First-principles data

| Crystal | System | Theory | Remark | Work of separation [J/m²] |
|---|---|---|---|---|
| Σ3 (552)/(112)[1$\bar{1}$0] ATGB in CsCl-type RuAl | - | r²SCAN | not checked against measurements | 3.96 |
| (201) twin boundary in TiSi$_{2}$ with the C54 structure | with a the shortest axis and c the longest | GGA-PBEsol | not checked against measurements | 3.07 |